DFT results

[rev-vdW-DF2] NH2 adsorbed on Cl-precovered Rh(111) with 4.0 Cl atoms per nm², 1.01 nm² surface supercell: smallest bond length between N of the adsorbate and Rh of the surface = 2.06 Å, N–H bond distance in the adsorbate = 1.02 Å